Calculated properties

Ba2Ca12Ga7 (space group P-6)
functional: r²SCAN
mean atomic volume: 32.1 Å^3/atom

Cs3B6H12Se4Br (space group P6_3mc)
functional: r²SCAN
E_g (r2SCAN, no SOC): 5.02 eV

NbAsPCl13 (space group Cmc21)
functional: r2SCAN+rVV10 shifted to the HSE06 gap
refractive index in the long-wavelength limit: 1.93
high-frequency dielectric constant ε_∞: 3.72
n at 589 nm: 2.01
birefringence Δn at long wavelengths: 0.009
Δn(589 nm): 0.016
Abbe number V_d: 13

C6H6N4NiS2 (space group P212121)
functional: r2SCAN+rVV10
average atomic basin volume of nickel from Bader analysis: 9.2 Å^3
average atomic basin volume of carbon from Bader analysis: 10.0 Å^3
average atomic basin volume of nitrogen from Bader analysis: 18.0 Å^3
average atomic basin volume of hydrogen from Bader analysis: 6.0 Å^3
average atomic basin volume of sulfur from Bader analysis: 27.7 Å^3

NaMnZrS3 (space group Cmcm)
functional: r²SCAN
Mn local moment: 3.68 μB
Zr local moment: -0.23 μB

Zr4Zn3 (space group P6/mmm)
functional: r²SCAN
average atomic basin volume of zirconium from Bader analysis: 18.9 Å^3
average atomic basin volume of zinc from Bader analysis: 18.7 Å^3

K2CaMnBr6 (space group R-3)
functional: r2SCAN+U+rVV10 shifted to the HSE06 gap
ordinary index n_o at 589 nm (E ⊥ c): 1.80
n (E ∥ c, λ = 589 nm): 1.79

CsRbReO4 (space group I-4)
functional: r2SCAN+rVV10
formation energy per atom: -1.86 eV per atom